Computed values

Compound; Space group; System; Method; Result
zinc-blende CdSe; F-43m; +1.5% biaxial strain in the (111) plane, other dimensions held; PET-OMat-S (machine-learned potential); "energy difference ΔE with respect to the unstrained lattice 4.260 meV/atom; ⟨σ∥⟩ (tension positive) 1.458 GPa"
Cr1 N3 Ti1 Zr1; Imm2; -0.5% biaxial strain in the (001) plane; MACE-MPA-0 (machine-learned potential); "energy difference ΔE with respect to the unstrained lattice 0.555 meV/atom; ⟨σ∥⟩ (tension positive) -1.774 GPa"
Au1 Ge1 Lu1; P6₃mc; +1.5% uniaxial strain along [11-20], other dimensions held; PBE; "energy difference ΔE with respect to the unstrained lattice 2.058 meV/atom; stress along the uniaxial loading direction (positive for tension) 2.280 GPa"
Co1 Fe1 Mn2; Immm; +0.8% biaxial strain in the (001) plane; PET-OMat-S (machine-learned potential); "energy difference ΔE with respect to the unstrained lattice 1.282 meV/atom; ⟨σ∥⟩ (tension positive) 2.237 GPa"